Simulation summary

When a freestanding sheet of ordered GaSe0.5S0.5 is calculated with PBE (remark: doubtful), the valence band maximum below the vacuum level is 6.18 eV. We ran PBE on TiO (P42/mmc) (at 10 GPa) (remark: doubtful) and found that its density of electronic states g(E) within roughly 0.2 eV on either side of the Fermi level is 0.545 states/eV per atom.